Computed values

Formula, Symmetry, System, Functional, Remark, Result
VMo3Ga2C2, "P3m1, No. 156", -, r2SCAN meta-GGA, -, average DOS within approximately ±0.2 eV of the Fermi level 0.640 states/eV per atom
Hf2ZrTiN2 (010), "Amm2, No. 38", 3.7 Å film, DFT-LDA, -, average DOS within approximately ±0.2 eV of the Fermi level 0.876 states/eV per atom
Zr2Ni2Sb, "P4/mbm, No. 127", -, HSE06 hybrid DFT, -, average DOS within approximately ±0.2 eV of the Fermi level 0.313 states/eV per atom
Mg2Ti4CN (11-20), "P-3m1, No. 164", 7.6 Å film, SOGGA, -, average DOS within approximately ±0.2 eV of the Fermi level 0.938 states/eV per atom
Ti4IrRh (101), "P4/mmm, No. 123", 11.6 Å film, rev-vdW-DF2, -, average DOS within approximately ±0.2 eV of the Fermi level 0.806 states/eV per atom
Nb2VWC3 (11-20), "R3m, No. 160", 6.1 Å film, DFT (PBEsol), -, average DOS within approximately ±0.2 eV of the Fermi level 0.598 states/eV per atom
IrRh2Pt (110), "P4/mmm, No. 123", 5.7 Å film, r2SCAN+SOC, -, average DOS within approximately ±0.2 eV of the Fermi level 1.403 states/eV per atom
BaHfAs2 (11-20), "R-3m, No. 166", 6.0 Å film, mBEEF, -, average DOS within approximately ±0.2 eV of the Fermi level 0.560 states/eV per atom
Ge3C (010), "Imm2, No. 44", 11.8 Å film, r2SCAN meta-GGA, doubtful, average DOS within approximately ±0.2 eV of the Fermi level 0.340 states/eV per atom
BaRhIrSn2 (100), "I-4m2, No. 119", 4.4 Å film, DFT-LDA, -, average DOS within approximately ±0.2 eV of the Fermi level 0.811 states/eV per atom
Si5C3, P3m1, "(11-20) surface, 7.9 Å film", MS-PBEl, -, average DOS within approximately ±0.2 eV of the Fermi level 0.228 states/eV per atom
MoAl, P4/nmm, "(100) surface, 9.6 Å film", vdW-DF-cx, -, average DOS within approximately ±0.2 eV of the Fermi level 0.793 states/eV per atom
Mg2Pd5Al, Pbam, "(100) surface, 8.1 Å film", DFT (PBEsol), -, average DOS within approximately ±0.2 eV of the Fermi level 0.372 states/eV per atom
BaPd2Au, "R-3m, No. 166", -, r2SCAN+SOC, -, average DOS within approximately ±0.2 eV of the Fermi level 0.339 states/eV per atom; average Fermi velocity 8.219 10⁵ m/s
CoPt2Pd2 (110), "I4/mmm, No. 139", 5.7 Å film, HSE06 hybrid DFT, -, average DOS within approximately ±0.2 eV of the Fermi level 0.393 states/eV per atom; spin polarization near the Fermi level -24.16 %; maximum local spin moment 2.544 μ_B
Mg2Ir2Al, "Immm, No. 71", -, HSE12s, -, average DOS within approximately ±0.2 eV of the Fermi level 0.250 states/eV per atom